DFT results

crystal, space group, method, result
monoclinic V3MoS8, No. 8, r2SCAN+rVV10, average on-site force constant of V 258 N/m; average on-site force constant of Mo 341 N/m; average on-site force constant of S 172 N/m
trigonal MnGeTeO6, No. 149, r2SCAN+U, average on-site force constant of Mn 99 N/m; average on-site force constant of Ge 440 N/m; average on-site force constant of Te 777 N/m; average on-site force constant of O 256 N/m
tetragonal CuGa3As2Se2, No. 115, r2SCAN, average on-site force constant of Cu 65 N/m; average on-site force constant of Ga 149 N/m; average on-site force constant of As 186 N/m; average on-site force constant of Se 139 N/m
monoclinic ErCl3, No. 12, r2SCAN+rVV10, average on-site force constant of Er 177 N/m; average on-site force constant of Cl 77 N/m